r²SCAN + T-matrix and Boltzmann transport gives La on Al's site in AlSb (F-43m) (neutral, La relaxed off the site, like an interstitial beside a vacancy, 1e20 defects/cm³, 300 K, relaxation-time approximation) (remark: this method missed its lab check; rough, as an atom is too loosely held to be harmonic) a frequency up to which the spectral thermal conductivity integrates to 50% of κ$_{lat}$ of 1.4 THz and a MFP at the 50% point of the phonon thermal conductivity accumulation function of 62 nm.
PBEsol (partly with r²SCAN force constants) + T-matrix and Boltzmann transport gives Ca$_{\mathrm{C}}$ in diamond (carbon) (BTE-RTA at 300 K, neutral defect density of 1e20 cm^-3) (remark: the same calculation in r2SCAN missed its lab check; rough, as its electronic state depends on the k-points; the force constants are rough; sensitive to a small gap between the defect's levels) a frequency up to which the spectral thermal conductivity integrates to 50% of κ$_{lat}$ of 5.4 THz and a MFP at the 50% point of the phonon thermal conductivity accumulation function of 410 nm.
PBEsol (partly with r²SCAN force constants) + T-matrix and Boltzmann transport predicts that H$_{\mathrm{i}}$ in gallium antimonide-I (q = +1, defect density 1×10²⁰ cm⁻³, RTA at 300 K, without phonon-carrier scattering) (remark: the same calculation in r2SCAN missed its lab check on dopants that give free carriers; the defect's scattering is probably a little low; the host's gap nearly or wholly closes in this functional; rough, as an atom is too loosely held to be harmonic) has a frequency up to which the spectral thermal conductivity integrates to 50% of κ$_{lat}$ of 0.96 THz and a MFP at the 50% point of the phonon thermal conductivity accumulation function of 290 nm.
PBEsol (partly with r²SCAN force constants) + T-matrix and Boltzmann transport predicts that Br$_{\mathrm{O}}$ in beta-gallium oxide (C2/m, no. 12) (3-coordinated O site shared by two Ga octahedra, 1×10²⁰ defects per cm³ with charge +1, phonon scattering by electrons and holes omitted, within the RTA at 300 K) (remark: the same calculation in r2SCAN missed its lab check on dopants that give free carriers; the defect's scattering is probably a little low) has a frequency up to which the spectral thermal conductivity integrates to 50% of κ$_{lat}$ of 2.0 THz and a MFP at the 50% point of the phonon thermal conductivity accumulation function of 69 nm.
PBEsol (partly with r²SCAN force constants) + T-matrix and Boltzmann transport predicts that interstitial Fe in monoclinic ZrO2 (P21/c) (charge +3, 3 unpaired electrons, no free-carrier scattering, 1e20 defects/cm³, 300 K, relaxation-time approximation) (remark: the same calculation in r2SCAN missed its lab check on dopants that give free carriers; the defect's scattering is probably a little low; leaves out scattering by the defect's spin or reorientation; the host's anharmonic force constants fit less well than usual) has a frequency up to which the spectral thermal conductivity integrates to 50% of κ$_{lat}$ of 2.6 THz and a MFP at the 50% point of the phonon thermal conductivity accumulation function of 24 nm.
r²SCAN + T-matrix and Boltzmann transport gives Cu$_{\mathrm{Sn}}$ in rutile tin dioxide (charge state -1, 2 unpaired electrons, free-carrier scattering neglected, defect concentration 1 × 10²⁰ cm⁻³, T = 300 K, RTA) (remark: this method missed its lab check on dopants that give free carriers; the defect's scattering is probably a little low; leaves out scattering by the defect's spin or reorientation) a frequency up to which the spectral thermal conductivity integrates to 50% of κ$_{lat}$ of 2.8 THz and a MFP at the 50% point of the phonon thermal conductivity accumulation function of 82 nm.
PBEsol (partly with r²SCAN force constants) + T-matrix and Boltzmann transport gives Mo$_{\mathrm{In}}$ in zinc-blende indium arsenide (F-43m, no. 216) (charge state +1, 2 unpaired electrons, free-carrier scattering neglected, defect concentration 1 × 10²⁰ cm⁻³, T = 300 K, RTA) (remark: the same calculation in r2SCAN missed its lab check on dopants that give free carriers; the defect's scattering is probably a little low; leaves out scattering by the defect's spin or reorientation; the host's gap nearly or wholly closes in this functional) a frequency up to which the spectral thermal conductivity integrates to 50% of κ$_{lat}$ of 0.92 THz and a MFP at the 50% point of the phonon thermal conductivity accumulation function of 340 nm.
r²SCAN + T-matrix and Boltzmann transport gives C$_{\mathrm{Se}}$ in cubic zinc selenide (q = -2, defect density 1×10²⁰ cm⁻³, RTA at 300 K, without phonon-carrier scattering) (remark: this method missed its lab check on dopants that give free carriers; the defect's scattering is probably a little low) a frequency up to which the spectral thermal conductivity integrates to 50% of κ$_{lat}$ of 1.2 THz and a MFP at the 50% point of the phonon thermal conductivity accumulation function of 160 nm.
r²SCAN + T-matrix and Boltzmann transport gives B$_{\mathrm{i}}$ in α-beryllium oxide (q = +3, defect density 1×10²⁰ cm⁻³, RTA at 300 K, without phonon-carrier scattering) (remark: this method missed its lab check on dopants that give free carriers; the defect's scattering is probably a little low) a frequency up to which the spectral thermal conductivity integrates to 50% of κ$_{lat}$ of 6.9 THz and a MFP at the 50% point of the phonon thermal conductivity accumulation function of 56 nm.
HSE06 (partly with r²SCAN force constants) + T-matrix and Boltzmann transport gives Au$_{\mathrm{Hf}}$ in monoclinic hafnium oxide (q = -3, Au relaxed off-site to a vacancy–interstitial-like geometry, no electron–phonon scattering, defect density 1e20 cm⁻³, T = 300 K, relaxation time approximation) (remark: the same calculation in r2SCAN missed its lab check on dopants that give free carriers; the defect's scattering is probably a little low; the host's anharmonic force constants fit less well than usual) a frequency up to which the spectral thermal conductivity integrates to 50% of κ$_{lat}$ of 2.3 THz and a MFP at the 50% point of the phonon thermal conductivity accumulation function of 17 nm.
PBEsol (partly with r²SCAN force constants) + T-matrix and Boltzmann transport gives As$_{\mathrm{Te}}$ in zinc-blende ZnTe (q = -1, defect density 1×10²⁰ cm⁻³, RTA at 300 K, without phonon-carrier scattering) (remark: the same calculation in r2SCAN missed its lab check on dopants that give free carriers; the defect's scattering is probably a little low) a frequency up to which the spectral thermal conductivity integrates to 50% of κ$_{lat}$ of 0.90 THz and a MFP at the 50% point of the phonon thermal conductivity accumulation function of 560 nm.
r²SCAN + T-matrix and Boltzmann transport predicts that C$_{\mathrm{i}}$ in zinc-blende indium phosphide (F-43m, no. 216) (RTA at 300 K, 1×10^20 uncharged defects per cm³, each with 2 unpaired electrons) (remark: this method missed its lab check; leaves out scattering by the defect's spin or reorientation; rough, as an atom is too loosely held to be harmonic) has a frequency up to which the spectral thermal conductivity integrates to 50% of κ$_{lat}$ of 1.1 THz and a MFP at the 50% point of the phonon thermal conductivity accumulation function of 200 nm.